Crystal	Symmetry	System	Method	Result
Zr2RuOs	#225	(331) facet	DFT (r2SCAN)	surface energy 2.6 J/m²
Ag2HgGeSe2S2	#5	lead-for-selenium substitution	r²SCAN+rVV10, against HSE06's band edges	defect's donor level, below the conduction-band bottom 0.75 eV; defect's deepest level, from the nearer band edge 0.33 eV; peak of the defect's emission 0.34 eV; defect's classical barrier to capture 0.09 eV